First-principles data

r²SCAN gives Al4Zr16CN12 (P63mc) (no spin) a formation energy of -1.5 eV/atom.
r²SCAN gives tetragonal AgZnZr (P4/nmm, #129) a formation energy of -0.1 eV/atom.
r²SCAN gives LiHoO2 (P21/c) a formation energy of -3.2 eV/atom.
r²SCAN gives hexagonal Al3Sb3Ti4Zr6 (P-62m, #189) a formation energy of -0.6 eV/atom.
r²SCAN predicts that Li2LaCu4 (I4/mmm) has a formation energy of -0.1 eV/atom.
r2SCAN+rVV10 gives tetragonal cadmium indium selenide (I-42m, #121) a formation energy of -0.7 eV/atom.
HSE06 predicts that wurtz-stannite CdGeLi2O4 has a formation energy of -1.8 eV/atom.
r²SCAN gives orthorhombic Al5Cu5Sr2 (Amm2, #38) a formation energy of -0.3 eV/atom.
r²SCAN predicts that orthorhombic Nb2PdTa (Cmmm, #65) has a formation energy of -0.2 eV/atom.
HSE06 gives orthorhombic LiNdO6Ti2 (Pmc21, #26) a formation energy of -3.2 eV/atom.
r²SCAN gives Bi3Ru3O11 (Pn-3) a formation energy of -1.2 eV/atom.
r²SCAN predicts that monoclinic CaO5Te2 (P21/c, #14) has a formation energy of -1.8 eV/atom.